- tetragonal NSb2Sc2Ti2 (I4/mmm, #139), 121Sb Mössbauer spectrum: r2SCAN Sb isomer shift relative to InSb 1.99 mm/s, signed quadrupole coupling constant (QCC) of Sb 0.52 mm/s, antimony electric field gradient (Vzz) -1.18 ×10²¹ V/m²
- tetragonal As2NiPdSr (I-4m2, #119): r2SCAN shortest Ni–As distance 2.47 Å, shortest Pd–As distance 2.47 Å, shortest Sr–As distance 3.31 Å